Computed values

r²SCAN+rVV10 gives ZnBeSi<sub>2</sub>O<sub>6</sub> (No. 148) a mass density of 3.00 g/cm³, an E<sub>compound</sub> − E<sub>competing</sub> phases of 78 meV per atom and a cohesive energy of 5.94 eV atom⁻¹.
r²SCAN+rVV10 predicts that Ba<sub>2</sub>Zn<sub>3</sub>Se (No. 166) has a mass density of 4.99 g/cm³, an E<sub>compound</sub> − E<sub>competing</sub> phases of 122 meV per atom, a cohesive energy of 2.87 eV atom⁻¹ and a total DOS at the Fermi energy of 0.26 per eV per atom.
Experiment gives Li3AlP2 (orthorhombic) a density of 1.866 g/cm³ (calculated from X-ray cell). DFT-r2SCAN predicts that Li<sub>3</sub>AlP<sub>2</sub> (No. 72) has a mass density of 1.84 g/cm³, an E<sub>compound</sub> − E<sub>competing</sub> phases of -77 meV per atom and a cohesive energy of 3.37 eV atom⁻¹.
DFT-PBE predicts that Be<sub>2</sub>Ti<sub>3</sub>N<sub>4</sub> (No. 166) has a mass density of 4.60 g/cm³, an E<sub>compound</sub> − E<sub>competing</sub> phases of 213 meV per atom, a cohesive energy of 6.17 eV atom⁻¹ and a total DOS at the Fermi energy of 0.32 per eV per atom.
In experiments on Te2Cl (Pnma), the density is 5.08 g/cm³ (single crystal, X-ray). r²SCAN+rVV10 predicts that Te2Cl (Pnma) has a mass density of 5.15 g/cm³, an E<sub>compound</sub> − E<sub>competing</sub> phases of 14 meV per atom and a cohesive energy of 2.44 eV atom⁻¹.
DFT-r2SCAN predicts that Li<sub>4</sub>C<sub>2</sub>H<sub>3</sub> (No. 187) has a mass density of 1.44 g/cm³, an E<sub>compound</sub> − E<sub>competing</sub> phases of 110 meV per atom, a cohesive energy of 3.39 eV atom⁻¹ and a total DOS at the Fermi energy of 0.03 per eV per atom.
DFT-r2SCAN gives TlLaF4 (P4/mmm) a mass density of 6.30 g/cm³, an E<sub>compound</sub> − E<sub>competing</sub> phases of 40 meV per atom and a cohesive energy of 5.18 eV atom⁻¹.
DFT-r2SCAN gives PaBi (R-3m) a mass density of 11.36 g/cm³, an E<sub>compound</sub> − E<sub>competing</sub> phases of 46 meV per atom, a cohesive energy of 4.58 eV atom⁻¹ and a total DOS at the Fermi energy of 0.19 per eV per atom.
r²SCAN+rVV10 gives Ca2PdH5 (Cmmm) a mass density of 3.67 g/cm³, an E<sub>compound</sub> − E<sub>competing</sub> phases of 19 meV per atom, a cohesive energy of 3.18 eV atom⁻¹ and a total DOS at the Fermi energy of 0.08 per eV per atom.
r²SCAN+rVV10 predicts that Pb<sub>4</sub>OSe<sub>3</sub> (No. 59) has a mass density of 8.25 g/cm³, an E<sub>compound</sub> − E<sub>competing</sub> phases of 55 meV per atom and a cohesive energy of 3.69 eV atom⁻¹.
r²SCAN+rVV10 predicts that Pb<sub>2</sub>BiCl (No. 166) has a mass density of 8.53 g/cm³, an E<sub>compound</sub> − E<sub>competing</sub> phases of 66 meV per atom, a cohesive energy of 3.00 eV atom⁻¹ and a total DOS at the Fermi energy of 0.01 per eV per atom.
DFT-r2SCAN predicts that MgInCl3 (Pm-3m) has a mass density of 3.31 g/cm³, an E<sub>compound</sub> − E<sub>competing</sub> phases of 27 meV per atom and a cohesive energy of 3.27 eV atom⁻¹.
DFT-PBE predicts that LiSrIn (No. 62) has a mass density of 4.08 g/cm³, an E<sub>compound</sub> − E<sub>competing</sub> phases of 4 meV per atom, a cohesive energy of 2.17 eV atom⁻¹ and a total DOS at the Fermi energy of 0.32 per eV per atom.
r²SCAN+rVV10 gives TaTeSe (No. 156) a mass density of 8.72 g/cm³, an E<sub>compound</sub> − E<sub>competing</sub> phases of 50 meV per atom, a cohesive energy of 5.15 eV atom⁻¹ and a total DOS at the Fermi energy of 0.63 per eV per atom.
DFT-r2SCAN gives TlPt2Se3 (P63mc) a mass density of 9.40 g/cm³, an E<sub>compound</sub> − E<sub>competing</sub> phases of -59 meV per atom and a cohesive energy of 4.03 eV atom⁻¹.
DFT-r2SCAN predicts that CsHg<sub>2</sub> (No. 74) has a mass density of 7.72 g/cm³, an E<sub>compound</sub> − E<sub>competing</sub> phases of -18 meV per atom, a cohesive energy of 0.83 eV atom⁻¹ and a total DOS at the Fermi energy of 0.65 per eV per atom.
DFT-r2SCAN predicts that ThTiO4 (I41/a) has a mass density of 7.27 g/cm³ and a cohesive energy of 7.41 eV atom⁻¹.
r²SCAN+rVV10 gives YOBr<sub>2</sub> (No. 12) a mass density of 4.71 g/cm³, an E<sub>compound</sub> − E<sub>competing</sub> phases of 26 meV per atom and a cohesive energy of 4.96 eV atom⁻¹.
r²SCAN+rVV10 predicts that Bi2O2Te (I4/mmm) has a mass density of 9.58 g/cm³, an E<sub>compound</sub> − E<sub>competing</sub> phases of -32 meV per atom and a cohesive energy of 3.68 eV atom⁻¹.
DFT-r2SCAN gives In<sub>2</sub>NbO<sub>5</sub> (No. 62) a mass density of 6.52 g/cm³, an E<sub>compound</sub> − E<sub>competing</sub> phases of 142 meV per atom, a cohesive energy of 5.31 eV atom⁻¹ and a total DOS at the Fermi energy of 0.19 per eV per atom.
Experiment gives PbSnS2 (teallite, Pnma) a density of 6.501 g/cm³. DFT-r2SCAN predicts that PbSnS<sub>2</sub> (No. 166) has a mass density of 6.31 g/cm³ and an E<sub>compound</sub> − E<sub>competing</sub> phases of 52 meV per atom.
r²SCAN+rVV10 predicts that CaMg<sub>2</sub>I<sub>3</sub>Br<sub>3</sub> (No. 157) has a mass density of 4.06 g/cm³ and a cohesive energy of 3.27 eV atom⁻¹.
optB86b-vdW gives Si<sub>2</sub>H<sub>2</sub>BrCl (No. 6) a mass density of 2.19 g/cm³ and an E<sub>compound</sub> − E<sub>competing</sub> phases of 51 meV per atom.
DFT-r2SCAN gives LaAcC<sub>4</sub> (No. 12) a mass density of 6.34 g/cm³, an E<sub>compound</sub> − E<sub>competing</sub> phases of 5 meV per atom, a cohesive energy of 6.60 eV atom⁻¹ and a total DOS at the Fermi energy of 0.32 per eV per atom.